Computed values

compound	space group	case	functional	result
MgScNO	P4/mmm, No. 123	+1.2% uniaxial strain along [001]	LDA	energy relative to the unstrained cell 1.413 meV/atom; uniaxial stress, positive in tension 3.833 GPa
FeRh3Al2	P4/mmm, No. 123	-	r2SCAN	energy of formation -0.86 eV/atom
KAgO2	C2/m, No. 12	-	PBEsol	static permittivity 8.1
PdAgN2	R-3m, No. 166	on the lattice of PdAgO2	HSE06	calculated band gap 0.00 eV